r2SCAN meta-GGA predicts that orthorhombic Mn2Zn6Ga (Fmmm) has a formation energy of -0.07 eV/atom.